DFT results

Q: What does rev-vdW-DF2//r2SCAN+rVV10 give for the reaction RuCp2 → C10H9Ru* + H* (by C-H scission; RuCp2 = bis(cyclopentadienyl)ruthenium) at a full inhibitor layer of ethanol (bound by EtOH → C2H5O* + ½ H2; 5.7 per nm²) on Ru (0001), bare (1.57 nm² periodic slab model) (remark: not checked against measurements; the inhibitors move aside, over an unknown barrier)?
A: The E(adsorbed products) − E(separated reactants) is 0.41 eV.

Task: estimate the PBE0-D3(BJ) on r2SCAN+rVV10 geometries result for the reaction Si-CH3 + H2S → Si-SH + CH4 of one molecule with one Si-CH3 bond in OSG (SiCOH) with two methyl groups per three Si atoms (modeled as Si27C18O45H54) (scission of one 1.84 Å bond chosen for its low-energy product, with 3 O and 1 C around the attacked silicon and 3 H and 1 Si around the leaving carbon, whose other bonds lie 110°, 111° and 111° from it) (remark: the same calculation in r2SCAN+rVV10 missed its lab check on reaction energies; the glass is a bond-switching model).
Answer: ΔEr (free gas + empty glass → reacted glass + free gaseous byproduct, < 0 if favorable) -0.74 eV

Task: estimate the ωB97M-V//r2SCAN+rVV10 result for the reaction AlH3(NMe3) → AlH3* + NMe3 (AlH3(NMe3) = trihydrido(trimethylamine)aluminium) on methylated amorphous SiO2 (a model of SiOCH), with 2.8 Si-CH3 and 1.4 OH per nm² (1.45 nm² cell) (remark: not checked against measurements; one patch of a glass that a learned potential made; the slab may have a lower form).
Answer: E(adsorbed products) − E(separated reactants) -0.07 eV, overall energy change of reaction from isolated reactants to isolated products 0.44 eV and desorption energy E_des of the gas-phase product 0.51 eV

Q: What does RPBE//rev-vdW-DF2 give for AlI2* dissociation to AlI* + I* at the (321) surface of molybdenum (remark: this method puts whole depositions too far uphill; a bond is so stretched that an adsorbate may be little more than its pieces)?
A: The reaction energy with each species adsorbed separately is -1.49 eV.

Task: estimate the rev-vdW-DF2 result for ring opening of adsorbed cyclo[CCHCHCHCHCH] to adsorbed CHCHCHCHCHC on the mixed N/Ti-terminated TiN(100) surface (remark: not checked against measurements).
Answer: reaction energy with each species adsorbed separately 1.87 eV

Q: What does r2SCAN+rVV10//rev-vdW-DF2 give for the reaction CH3C(C)CH* → CH3C(C)C* + H* on Rh(111) (remark: not checked against measurements; the slab's lower magnetic state isn't used)?
A: The reaction energy with each species adsorbed separately is 0.15 eV.